{"formula": "AB-type thermal ALD of Rh on Rh(211) (A = Rh(EtCp)(chd), B = H2)", "case": "doses: 10 Pa for 2 s then 100 Pa for 10 s, with 5 s purges, chd: 1,3-cyclohexadiene", "xc": "a mean-field microkinetic model on RPBE//rev-vdW-DF2 (worse than guessing on published processes)", "remark": "this model missed its lab check; every site acts as a step edge in the model; the precursor already loosens a ligand as it lands; the model has no sink for the precursor's carbon, so any that stays limits growth; unlimited, CVD-like growth from an endless supply of gas, with solid C favoured", "net Rh growth per cycle (200 °C) [atoms/nm²]": 1.2, "net Rh growth per cycle (300 °C) [atoms/nm²]": 1.4, "net Rh growth per cycle (400 °C) [atoms/nm²]": 1.1}